| formula | symmetry | system | theory | remark | log₁₀ cv for 50% C trapping at 100 °C (cv in vacancies per host atom) | log₁₀ cv for 50% C trapping at 400 °C (cv in vacancies per host atom) | log₁₀ cv for 50% C trapping at 800 °C (cv in vacancies per host atom) |
|---|---|---|---|---|---|---|---|
| TaN | P-62m | C trapped at a vacancy of N | PBEsol on rescaled r²SCAN geometries | not checked against measurements; the lowest interstitial has a host atom off its site, which may take a high barrier to reach; in the undisturbed crystal it would dissolve less, bind to vacancies much more strongly and perhaps move faster | -57.3 | -31.5 | -19.5 |